Computed values

Within r²SCAN+rVV10, IrOCl3 (space group P42/mnm) is found to have a volume of 20.1 A^3/atom.
Within r²SCAN+rVV10, Ag2InAsTe4 (space group I-4) is found to have a d_NN(Ag–Te) of 2.77 Å, a d_NN(As–Te) of 2.80 Å and a d_NN(In–Te) of 2.81 Å.
Within r2SCAN meta-GGA, Au6GaSn (space group R-3) is found to have a reflectance (λ = 450 nm) of 69 %, a reflectance (λ = 550 nm) of 70 %, a reflectance (λ = 633 nm) of 69 % and a reflectance (λ = 650 nm) of 69 %.
ZrNb2C2 (space group Immm) was studied in r2SCAN meta-GGA, where its average interband contribution to Im(ε) in the 800–2500 nm range equals 23.